Computed values

## Si₂V [No. 180], (101̄2) facet, outer planes as cut: Si2/Si/VSi/V at depths of 0.0/0.4/0.8/1.2 Å
RPBE//rev-vdW-DF2 results
remark: not checked against measurements
surface energy σ (at mid-range chemical potentials): 1.81 J m⁻²

## clean (0001) facet of Ru, reaction Hf(OtBu)4 → Hf(OtBu)3* + OtBu* (Hf(OtBu)4 = tetrakis(tert-butoxo)hafnium) at a full inhibitor layer of acetylacetone (enol) (bound by Hacac → C5H7O2* + ½ H2; 2.5 per nm²), 10 Pa gas pressure, 1.57 nm² cell
transition-state theory on optB88-vdW//r2SCAN+rVV10 results
remark: not checked against measurements; an unconfirmed saddle; the inhibitors move aside, over an unknown barrier; the product can fall back, so it assumes a further step that takes 1 s; with estimated vibrations
log10(r_net / s⁻¹) per site at 150 °C, competing reactions neglected: -18.2
log10(r_net / s⁻¹) per site at 250 °C, competing reactions neglected: -15.9
log10(r_net / s⁻¹) per site at 350 °C, competing reactions neglected: -15.9

## amorphous InGaZnO4 of low density (5.24 g/cm³), Ga atom (neighbours O at 1.78, 1.86, 1.88 and 1.93 Å; nearest metal Zn at 2.75 Å), defect-free, quenched sample 8
DFT (r2SCAN) results
remark: not checked against measurements; a learned potential made the glass
Ga 1s XPS binding energy shift (initial-state approximation) referenced to the mean of all Ga sites in the defect-free film: -0.09 eV

## ZrO₂(1̄11) (monoclinic, clean surface), ordered monolayer of the thiol C10H5F17S (R-SH → RS* + H*, R = 1H,1H,2H,2H-perfluorodecyl, H* on a surface anion), Γ = 3.38 molecules nm⁻², 3/cell
optB88-vdW on rev-vdW-DF2 geometries results
remark: not checked against measurements; protons moved, so the layer isn't quite the equation's product
ΔE_rxn per molecule (vs uncoated surface + gas, negative if favourable): -2.35 eV

## α-quartz SiO₂(0001) (9.7 geminal silanols per nm²) with adsorbed HCOOH, intact molecule, surface coverage 0.70 nm^-2
RPBE-D3//r2SCAN+rVV10 results
remark: the same calculation in r2SCAN+rVV10 missed its lab check
ΔE_ads (negative means binding): -0.43 eV

## surface V_Sc on ScAl(111) (CsCl prototype, Sc termination), non-reconstructed surface, lowest-γ termination
RPBE results
remark: the same calculation in r2SCAN missed its lab check on pure metals' adatoms; uses lower magnetic states in which it wasn't relaxed; this ideal face wouldn't be stable in equilibrium
migration energy barrier: 1.30 eV
Q (E_f + E_m) for the stoichiometric crystal at 300 °C: 1.62 eV

## P-4m2 Si₃Ge with 7.5×10²⁰ Al atoms/cm³ occupying 2.08% of the Si positions, ordered alloy, periodic array of neutral dopants, site beside 2 Si and 2 Ge, at the undoped r2SCAN lattice, site symmetry mm2, no spin-orbit coupling
DFT (r2SCAN) results
remark: the same calculation in HSE06 missed its lab check; another form is close in energy, and other methods may prefer it
optical mass m_opt of the pristine host in the rigid-band approximation (RBA) at equivalent hole doping: 0.344 m_0
unscreened plasma frequency ħω_p (rigid-band model of the undoped host, same hole density): 1.74 eV

## the gas-phase dissociation GaCl(OiPr) → Ga(OiPr) + Cl
PBE0-D3(BJ)//ωB97X-D3(BJ) results
remark: not checked against measurements
bond cleavage energy at 0 K: 2.25 eV